Simulation summary

We ran DFT-r2SCAN on the (021) face of ZnRhZr (space group Cmcm, #63) and found that its work function is 3.39 eV. We ran r²SCAN+rVV10 on the (131) surface of In2Zr3Te6 (space group C2/m) and found that its work function is 4.08 eV. When the (010) surface of NaTa3N5 (space group Cmcm) is calculated with DFT-r2SCAN, the work function is 2.04 eV. When the (103) surface of FeCo2 (space group I4/mmm) is calculated with DFT-r2SCAN, the work function is 4.84 eV. When the (112̄8) face of ZnGdGe (space group P6₃/mmc, #194) is calculated with DFT-r2SCAN, the work function is 3.80 eV. We ran DFT-r2SCAN on the (100) surface of Mg3NiRh2 (space group Cmmm) and found that its work function is 4.12 eV. We ran DFT-r2SCAN on the (013) face of Ir₂Ru (space group Immm, #71) and found that its work function is 5.34 eV. When the (001) face of ordered Hf₁.₅Ti₀.₅N (space group C2/m, #12) is calculated with DFT-r2SCAN, the work function is 3.81 eV. When the (301) surface of Ti7Ta8SnC16 (space group P-1) is calculated with DFT-r2SCAN, the work function is 3.66 eV. We ran r²SCAN+rVV10 on the (041) face of NbTe₅ (space group Cmcm, #63) and found that its work function is 4.44 eV. When the (110) surface of Cu4Ag (space group I4/m) is calculated with DFT-r2SCAN, the work function is 4.17 eV. When the (310) face of Ga₂MgTh₂ (space group P4/mbm, #127) is calculated with DFT-r2SCAN, the work function is 3.59 eV.